First-principles data

r²SCAN on HSE06 geometries gives Au incorporated on the Hf sublattice in m-HfO2 (charge -2, spin 1/2, about C1 symmetry, nucleus: O with 2 Hf at 1.98 to 2.10 Å and 1 Au at 2.06 Å, 2.06 Å from the atom with the most spin) a quadrupolar coupling constant χ of oxygen-17 of -3.97 MHz and a N↑ − N↓ in the atom's Voronoi cell of 0.096 electrons.
r²SCAN on HSE06 geometries gives B at an interstitial site in alpha-quartz O2Si (charge +2, spin 1/2, about C1 symmetry, nucleus: O with 1 B at 1.52 Å and 2 Si at 1.70 to 1.75 Å, 1.52 Å from the atom with the most spin) (remark: this charge is never the stable one) a quadrupolar coupling constant χ of oxygen-17 of 6.28 MHz and a N↑ − N↓ in the atom's Voronoi cell of 0.053 electrons.